DFT results

At the B3LYP level, Cd3SbBr3 (Pm) shows a calculated direct gap Eg,dir of 1.816 eV.
At the SCC-DFTB+LJ (tight binding) level, C20H10N2 (P-1) (at 6 GPa) shows a calculated direct gap Eg,dir of 1.282 eV.
According to TASK, tetragonal silver lithium tungsten oxide (AgLiWO4) (I-4) has a calculated direct gap Eg,dir of 4.314 eV.
According to HSE06, ZnSeO4 (I41/a) (on the lattice of ZnMoO4) has a calculated direct gap Eg,dir of 3.509 eV.